First-principles data

| Formula | Space group | System | Functional | Remark | Isotropic component of the tin-119 hyperfine tensor [MHz] | Anisotropic ¹¹⁹Sn hyperfine coupling constant b (A∥ = a + 2b) [MHz] |
|---|---|---|---|---|---|---|
| rutile SnO2 | P42/mnm | Al on Sn's site next to Ta on Sn's site, charge +1, spin 1/2, about Cs symmetry, nucleus: Sn with 6 O at 2.05 to 2.10 Å, 4.64 Å from the atom with the most spin, mean of 2 alike | PBEsol on HSE06 geometries | the isotropic part lacks core polarization | 44.1 | -0.33 |